At the DFT-HSE06 level, ZrPtNi2Pd2 [Imm2] shows an energy of formation of -0.48 eV/atom.

At the DFT-PBEsol level, TaNb3Pt8 [Immm] shows a bulk modulus of 267 GPa.

According to DFT-PBEsol, RuRhCoAl [P3m1] has a density of states within about 0.2 eV of the Fermi level of 0.918 states/eV per atom, a mean Fermi velocity of 2.753 10⁵ m/s, a spin polarisation near the Fermi level of -13.08 %, a shear modulus (Hill average) of 115.0 GPa, a Young's modulus (Hill average) of 295.4 GPa and an elastic constant C11 of 388.3 GPa.

At the HSE12s level, the (001) surface of SrSeO4 [P21/c] (3.5 Å film) shows an ionization energy of 8.69 eV.

At the DFT-r2SCAN level, a Pt atom occupying a Pd lattice site in L12 TiPd3 (doped with 2.08% platinum) shows a density of states within about 0.4 eV of the Fermi level of 0.815 states/eV per atom.

According to mBEEF, the (11-20) surface of SrRuOsO6 [P312] (10.5 Å film) (remark: doubtful) has a largest spin moment on one atom of 1.570 μB.

According to SevenNet-l3i5 (machine-learned potential), Ta2CrFeRu2 [C2/m] has an elastic Debye temperature of 276.8 K.

According to EV93, a sheet of Ti2SnPtSe8 [C2/m] (2 layers) has an electron affinity of 4.88 eV.